Calculated properties

formula, symmetry, method, remark, energy of formation [eV/atom]
GaIn2N5Sc2, "C2/m, monoclinic", DFT (LDA), doubtful: it includes the strain energy of another functional's geometry, -0.98
STe7W4, "P3m1, trigonal", rVV10, -, -0.06